Simulation summary

Compound  Symmetry  System  Theory  Result
Hf2CoCu3Al2  P3m1  -  GGA-PBEsol  DOS near EF (about ±0.2 eV) 0.530 states/eV per atom; GH 75.60 GPa; E_VRH 194.6 GPa; second-order elastic constant C11 262.2 GPa; second-order elastic constant C12 105.4 GPa; second-order elastic constant C13 93.36 GPa
orthorhombic Ag₂Pt₃Ti  #65  -  rev-vdW-DF2  DOS near EF (about ±0.2 eV) 0.445 states/eV per atom
UNi4Al  F-43m  +1% biaxial strain in the (001) plane  GGA-PBEsol  DOS near EF (about ±0.2 eV) 1.496 states/eV per atom; E_strain 1.831 meV/atom; avg. in-plane stress (+ = tension) 2.171 GPa
tetragonal Co₆HfSn  #123  -  mBEEF  DOS near EF (about ±0.2 eV) 0.694 states/eV per atom; spin polarisation near the Fermi level -21.42 %; largest on-site spin moment 1.618 Bohr magnetons